Computed values

Compound & Symmetry & Theory & Semilocal ionisation energy [eV] & Semilocal electron affinity [eV] \\
\hline
rhombohedral PbSb$_{2}$Te$_{4}$(0001) & R$\bar{3}$m, no. 166 & r2SCAN+rVV10 & 4.80 & 4.33 \\